DFT results

With PBEsol, we obtain for Sr2CaPbTe4 [P2/m] (remark: doubtful) an electron effective mass of 0.38 m_0.